Computed values

MoP (P-6m2), Be migration by the vacancy mechanism, on Mo's site, paired with a vacancy of Mo by r2SCAN (remark: a structure wasn't relaxed in its final electronic state) → Bader atomic charge of beryllium in the transition-state configuration 1.54 e, magnetic moment of Be at the transition state 0 μ_B, transition-state relaxation volume 4.6 Å3, shortest Be–P separation in the transition-state geometry 2.26 Å, shortest Be–Mo separation in the transition-state geometry 2.55 Å
Ta4N5 (I4/m), Be migration by the interstitial mechanism by r2SCAN → QTAIM charge of Be in the ground-state configuration 1.74 e, magnetic moment of Be in the lowest-energy state 0 μ_B, relaxation volume in the lowest-energy state 2.1 Å3, d_min(Be-N) in the lowest-energy configuration 1.72 Å
added Be atom in a-SiN:H (H content 20 at.%), q = +1, average of the lowest-energy sites of the cells by r2SCAN (remark: the glass is a bond-switching model; an electronic state is unsure; the guest binds to a flaw of the glass in some cells) → electrons lost by Be according to Bader charge analysis 1.72 e, total spin moment of the cell 1 μ_B
trinickel silicide (Pm-3m), Be_Si defect by r2SCAN → QTAIM atomic charge q(Be) 1.52 e, atomic magnetic moment of beryllium 0.02 μ_B, defect relaxation volume -2.1 Å3, shortest beryllium-nickel distance 2.44 Å